Computed values

compound, symmetry, method, ε(0)
Zr2TiGeO8, I-42m, r2SCAN, 28.4
triclinic ordered TiTa0.5Nb0.5O4, P1, "r2SCAN+U, with HSE06's ε∞", 23.6
monoclinic RbLu7Ga6Si2O24, C2, r2SCANh, 11.9
monoclinic BaSeO3, Cc, r2SCAN, 11.8
CsGaHf2O6, Immm, r2SCANh, 17.9
RbNa2PO4, Pna21, r2SCAN, 6.1
monoclinic MgAl3SiP5, P21, r2SCAN, 9.8
RbTe2O6, C2/m, r2SCAN, 19.6